Calculated properties

| Compound | Space group | System | Functional | Result |
|---|---|---|---|---|
| Co$_{8}$Mn$_{3}$Si$_{5}$ | No. 221 | double counting: fixed, kelvin: 600 | r2SCAN+DMFT at 600 K with a fixed double counting, paramagnetic | largest dynamically screened local magnetic moment along a single axis in the paramagnetic phase (DMFT) 3.27 Bohr magnetons; maximum root-mean-square z component of the instantaneous local moment in DMFT 3.48 Bohr magnetons |
| α-CuO$_{6}$V$_{2}$ | No. 2 | double counting: following, kelvin: 600 | r2SCAN+DMFT at 600 K, paramagnetic | largest dynamically screened local magnetic moment along a single axis in the paramagnetic phase (DMFT) 0.80 Bohr magnetons; maximum root-mean-square z component of the instantaneous local moment in DMFT 0.93 Bohr magnetons |
| monoclinic CuMnO$_{2}$ | - | double counting: following, kelvin: 600 | r2SCAN+DMFT at 600 K, paramagnetic | largest dynamically screened local magnetic moment along a single axis in the paramagnetic phase (DMFT) 3.88 Bohr magnetons; maximum root-mean-square z component of the instantaneous local moment in DMFT 3.95 Bohr magnetons |
| O$_{6}$V$_{2}$W | No. 136 | double counting: following, kelvin: 900 | r2SCAN+DMFT at 900 K, paramagnetic | largest dynamically screened local magnetic moment along a single axis in the paramagnetic phase (DMFT) 1.90 Bohr magnetons |
| TiVO4 | C2221 | double counting: following, kelvin: 600 | r2SCAN+DMFT at 600 K, paramagnetic | largest dynamically screened local magnetic moment along a single axis in the paramagnetic phase (DMFT) 0.98 Bohr magnetons |
| Ca$_{2}$O$_{8}$V$_{3}$ | No. 12 | u: 8.0, double counting: following, kelvin: 600 | r2SCAN+DMFT at 600 K with U = 8 eV, paramagnetic | largest dynamically screened local magnetic moment along a single axis in the paramagnetic phase (DMFT) 0.99 Bohr magnetons; maximum root-mean-square z component of the instantaneous local moment in DMFT 1.53 Bohr magnetons |